Calculated properties

We ran r2SCAN meta-GGA on an In atom (bonded to 5 O; 3.56 Å from the defect) at an O vacancy with one H 2.0 Å away (charge -1; as H on metal; the missing O was bonded to 1 In, 1 Ga and 1 Zn; the metals nearest to the vacant site are Zn at 1.6 Å, Ga at 1.7 Å, In at 2.3 Å, Zn at 3.4 Å and In at 3.4 Å) in amorphous mixed oxide of indium, gallium and zinc in the atomic proportions 5:1:6 (remark: not checked against measurements; a learned potential made the glass; it may ionize in a larger cell; metals trap two of the electrons, and in HSE06 such forms are almost never as stable as charge +1; without the cell's charged background, about 0.2 eV higher per unit of positive charge; with the core hole its sign may differ) and found that its initial-state In 1s core-level shift (CLS) from the mean In binding energy in the defect-free film is 0.26 eV and its initial-state In 1s core-level binding energy shift relative to the same atom in the defect-free structure is -0.09 eV.

We ran r2SCAN meta-GGA on an In atom (neighbours O at 2.08, 2.10, 2.11, 2.21 and 2.22 Å; nearest metal In at 3.31 Å; 2.68 Å from the defect) at interstitial H (charge +1; as a hydroxyl; nearest metals In at 2.7 Å, In at 2.7 Å, In at 2.7 Å, In at 3.2 Å and In at 3.8 Å) in amorphous In2O3 (remark: not checked against measurements; a learned potential made the glass; the structure isn't a minimum in HSE06; without the cell's charged background, about 0.2 eV higher per unit of positive charge; with the core hole its sign may differ) and found that its initial-state In 1s core-level shift (CLS) from the mean In binding energy in the defect-free film is 0.36 eV and its initial-state In 1s core-level binding energy shift relative to the same atom in the defect-free structure is 0.52 eV.

When an In atom (bonded to 5 O; to 6 O without the defect; 2.48 Å from the defect) at an O vacancy holding one H (charge +1; as H on metal; the missing O was bonded to 4 In; nearest metals In at 2.0 Å, In at 2.3 Å, In at 2.4 Å, In at 2.5 Å and In at 3.3 Å) in amorphous In-Ga oxide (In:Ga = 2:1) is calculated with r2SCAN meta-GGA (remark: not checked against measurements; a learned potential made the glass; includes a lasting rearrangement of the glass; without the cell's charged background, about 0.2 eV higher per unit of positive charge; with the core hole its sign may differ), the initial-state In 1s core-level shift (CLS) from the mean In binding energy in the defect-free film is 0.33 eV and the initial-state In 1s core-level binding energy shift relative to the same atom in the defect-free structure is -0.29 eV.

When an In atom (with a share of the trapped electrons; neighbours O at 2.05, 2.06, 2.18 and 2.39 Å; nearest metal Ga at 2.66 Å; 1.82 Å from the defect) at an O vacancy holding one H (charge -1; as H on metal; the missing O was bonded to 3 In and 1 Ga; nearest metals Ga at 1.6 Å, In at 1.8 Å, In at 2.3 Å, In at 2.7 Å and In at 3.4 Å) in amorphous mixed oxide of indium, gallium and zinc in the atomic proportions 3:1:1 is calculated with r2SCAN meta-GGA (remark: not checked against measurements; a learned potential made the glass; metals trap two of the electrons, and in HSE06 such forms are almost never as stable as charge +1; without the cell's charged background, about 0.2 eV higher per unit of positive charge; with the core hole its sign may differ), the initial-state In 1s core-level shift (CLS) from the mean In binding energy in the defect-free film is 0.18 eV and the initial-state In 1s core-level binding energy shift relative to the same atom in the defect-free structure is -0.07 eV.

We ran r2SCAN meta-GGA on an In atom (with a share of the trapped electrons; neighbours O at 2.06, 2.13, 2.19 and 2.28 Å; nearest metal In at 2.78 Å; 1.75 Å from the defect) at an O vacancy holding one H (charge -1; as H on metal; the missing O was bonded to 3 In; nearest metals In at 1.7 Å, In at 1.9 Å, In at 2.2 Å, In at 3.3 Å and In at 3.7 Å) in In-Zn-O in the amorphous phase (In:Zn at. ratio 2:1) (remark: not checked against measurements; a learned potential made the glass; it may ionize in a larger cell; metals trap two of the electrons, and in HSE06 such forms are almost never as stable as charge +1; without the cell's charged background, about 0.2 eV higher per unit of positive charge; with the core hole its sign may differ) and found that its initial-state In 1s core-level shift (CLS) from the mean In binding energy in the defect-free film is 0.12 eV and its initial-state In 1s core-level binding energy shift relative to the same atom in the defect-free structure is 0.25 eV.

When an In atom (bonded to 5 O; 3.87 Å from the defect) at an O vacancy holding one H (charge -1; as H on metal; the missing O was bonded to 1 Ga and 3 Zn; nearest metals Zn at 1.7 Å, Ga at 2.1 Å, Zn at 2.5 Å, Zn at 2.8 Å and In at 2.8 Å) in amorphous mixed oxide of indium, gallium and zinc in the atomic proportions 2:1:2 is calculated with r2SCAN meta-GGA (remark: not checked against measurements; a learned potential made the glass; it may ionize in a larger cell; metals trap two of the electrons, and in HSE06 such forms are almost never as stable as charge +1; without the cell's charged background, about 0.2 eV higher per unit of positive charge; with the core hole its sign may differ), the initial-state In 1s core-level shift (CLS) from the mean In binding energy in the defect-free film is -0.15 eV and the initial-state In 1s core-level binding energy shift relative to the same atom in the defect-free structure is -0.12 eV.

When an In atom (with a share of the trapped electrons; neighbours O at 2.11, 2.12 and 2.12 Å; nearest metal In at 2.80 Å; 1.77 Å from the defect) at an O vacancy with one H 3.6 Å away (charge -1; as H on metal; the missing O was bonded to 2 In and 2 Zn; the metals nearest to the vacant site are In at 1.8 Å, In at 2.1 Å, Zn at 2.3 Å, Zn at 2.4 Å and In at 3.5 Å) in amorphous mixed oxide of indium, gallium and zinc in the atomic proportions 1:1:4 is calculated with r2SCAN meta-GGA (remark: not checked against measurements; a learned potential made the glass; it may ionize in a larger cell; metals trap two of the electrons, and in HSE06 such forms are almost never as stable as charge +1; without the cell's charged background, about 0.2 eV higher per unit of positive charge; with the core hole its sign may differ), the initial-state In 1s core-level shift (CLS) from the mean In binding energy in the defect-free film is -0.35 eV and the initial-state In 1s core-level binding energy shift relative to the same atom in the defect-free structure is 0.15 eV.

When an In atom (bonded to 6 O; 3.79 Å from the defect) at interstitial H (charge +1; as a hydroxyl; nearest metals In at 2.4 Å, In at 2.4 Å, In at 2.8 Å, In at 2.9 Å and In at 2.9 Å) in In-Ga-O in the amorphous phase (In:Ga at. ratio 3:1) is calculated with r2SCAN meta-GGA (remark: not checked against measurements; a learned potential made the glass; without the cell's charged background, about 0.2 eV higher per unit of positive charge; with the core hole its sign may differ), the initial-state In 1s core-level shift (CLS) from the mean In binding energy in the defect-free film is -0.07 eV and the initial-state In 1s core-level binding energy shift relative to the same atom in the defect-free structure is 0.15 eV.

We ran r2SCAN meta-GGA on an In atom (bonded to 5 O; to 6 O without the defect; 2.00 Å from the defect) at an O vacancy (charge +2; the missing O was bonded to 4 In; nearest metals In at 2.0 Å, In at 2.6 Å, In at 2.6 Å, In at 2.7 Å and In at 3.6 Å) in amorphous mixed oxide of indium, gallium and zinc in the atomic proportions 4:1:1 (remark: not checked against measurements; a learned potential made the glass; includes a lasting rearrangement of the glass; without the cell's charged background, about 0.2 eV higher per unit of positive charge; with the core hole its sign may differ) and found that its initial-state In 1s core-level shift (CLS) from the mean In binding energy in the defect-free film is 0.17 eV and its initial-state In 1s core-level binding energy shift relative to the same atom in the defect-free structure is -0.19 eV.

When an In atom (neighbours O at 2.07, 2.14, 2.17, 2.22 and 2.34 Å; H at 1.82 Å; nearest metal In at 3.17 Å; 1.82 Å from the defect) at interstitial H (charge -1; as H on metal; nearest metals In at 1.8 Å, In at 1.9 Å, Zn at 2.2 Å, Zn at 3.5 Å and In at 3.5 Å) in In-Zn-O in the amorphous phase (In:Zn at. ratio 5:1) is calculated with r2SCAN meta-GGA (remark: not checked against measurements; a learned potential made the glass; usually not the lowest form at this charge; without the cell's charged background, about 0.2 eV higher per unit of positive charge; with the core hole its sign may differ), the initial-state In 1s core-level shift (CLS) from the mean In binding energy in the defect-free film is -0.27 eV and the initial-state In 1s core-level binding energy shift relative to the same atom in the defect-free structure is 0.40 eV.

When an In atom (bonded to 6 O; 2.50 Å from the defect) at interstitial H (charge +1; as a hydroxyl; nearest metals In at 2.5 Å, In at 2.5 Å, In at 2.6 Å, In at 3.1 Å and Ga at 3.3 Å) in amorphous mixed oxide of indium, gallium and zinc in the atomic proportions 3:2:1 is calculated with r2SCAN meta-GGA (remark: not checked against measurements; a learned potential made the glass; without the cell's charged background, about 0.2 eV higher per unit of positive charge; with the core hole its sign may differ), the initial-state In 1s core-level shift (CLS) from the mean In binding energy in the defect-free film is -0.28 eV and the initial-state In 1s core-level binding energy shift relative to the same atom in the defect-free structure is 0.12 eV.

When an In atom (neighbours O at 2.09, 2.10, 2.20, 2.21 and 2.21 Å; nearest metal Zn at 2.97 Å) in In-Zn-O in the amorphous phase (In:Zn at. ratio 1:5) (defect-free, quenched sample 4) is calculated with r2SCAN meta-GGA (remark: not checked against measurements; a learned potential made the glass), the initial-state In 1s core-level shift (CLS) from the mean In binding energy in the defect-free film is -0.08 eV.

When an In atom (neighbours O at 2.11, 2.11, 2.14 and 2.19 Å; H at 1.88 Å; nearest metal Zn at 2.88 Å; 1.88 Å from the defect) at interstitial H (charge -1; as H on metal; nearest metals In at 1.9 Å, Zn at 2.0 Å, In at 2.2 Å, In at 3.2 Å and In at 3.2 Å) in In-Zn-O in the amorphous phase (In:Zn at. ratio 1:2) is calculated with r2SCAN meta-GGA (remark: not checked against measurements; a learned potential made the glass; usually not the lowest form at this charge; without the cell's charged background, about 0.2 eV higher per unit of positive charge; with the core hole its sign may differ), the initial-state In 1s core-level shift (CLS) from the mean In binding energy in the defect-free film is -0.01 eV and the initial-state In 1s core-level binding energy shift relative to the same atom in the defect-free structure is 0.11 eV.

When an In atom (bonded to 6 O; to 5 O without the defect; 2.04 Å from the defect) at an O vacancy with one H 4.2 Å away (charge +1; as H on metal; the missing O was bonded to 3 In and 1 Zn; the metals nearest to the vacant site are In at 2.0 Å, In at 2.3 Å, In at 2.5 Å, Zn at 2.6 Å and Zn at 2.6 Å) in In-Zn-O in the amorphous phase (In:Zn at. ratio 1:1) is calculated with r2SCAN meta-GGA (remark: not checked against measurements; a learned potential made the glass; without the cell's charged background, about 0.2 eV higher per unit of positive charge; with the core hole its sign may differ), the initial-state In 1s core-level shift (CLS) from the mean In binding energy in the defect-free film is -0.24 eV and the initial-state In 1s core-level binding energy shift relative to the same atom in the defect-free structure is -0.52 eV.

We ran r2SCAN meta-GGA on an In atom (bonded to 4 O; to 5 O without the defect; 3.94 Å from the defect) at an O vacancy with one H 2.2 Å away (charge -1; as H on metal; the missing O was bonded to 2 Ga and 1 Zn; the metals nearest to the vacant site are Ga at 1.6 Å, Zn at 1.7 Å, Ga at 2.7 Å, Zn at 3.1 Å and Zn at 3.2 Å) in amorphous mixed oxide of indium, gallium and zinc in the atomic proportions 1:1:2 (remark: not checked against measurements; a learned potential made the glass; metals trap two of the electrons, and in HSE06 such forms are almost never as stable as charge +1; includes a lasting rearrangement of the glass; without the cell's charged background, about 0.2 eV higher per unit of positive charge; with the core hole its sign may differ) and found that its initial-state In 1s core-level shift (CLS) from the mean In binding energy in the defect-free film is 0.13 eV and its initial-state In 1s core-level binding energy shift relative to the same atom in the defect-free structure is -0.03 eV.

When an In atom (bonded to 5 O; 3.78 Å from the defect) at interstitial H (charge +1; as a hydroxyl; nearest metals Zn at 2.4 Å, Ga at 2.5 Å, In at 2.7 Å, Zn at 2.8 Å and Zn at 2.9 Å) in amorphous In-Ga-Zn oxide (In:Ga:Zn = 1:2:1) is calculated with r2SCAN meta-GGA (remark: not checked against measurements; a learned potential made the glass; without the cell's charged background, about 0.2 eV higher per unit of positive charge; with the core hole its sign may differ), the initial-state In 1s core-level shift (CLS) from the mean In binding energy in the defect-free film is 0.15 eV and the initial-state In 1s core-level binding energy shift relative to the same atom in the defect-free structure is -0.18 eV.